RuCo₂Si₆ [P3̄m1, #164] | PBE | formation energy from the elements: -0.4 eV atom⁻¹
Ti₂C [Fd3̄m, #227], +0.5% (001) biaxial strain | PBEsol | volume: 13 Å³/atom